{"compound": "Gd1 Re4 Si2", "space_group": "Pnnm", "method": "r2SCAN", "Gd a-axis RMS displacement at 298 K [Å]": 0.064, "r.m.s. amplitude of vibration of gadolinium parallel to the b axis at 298 K [Å]": 0.059, "r.m.s. amplitude of thermal vibration of Gd along the c-axis at T = 298 K [Å]": 0.075, "Re a-axis RMS displacement at 298 K [Å]": 0.056, "r.m.s. amplitude of vibration of rhenium parallel to the b axis at 298 K [Å]": 0.051, "r.m.s. amplitude of thermal vibration of Re along the c-axis at T = 298 K [Å]": 0.047}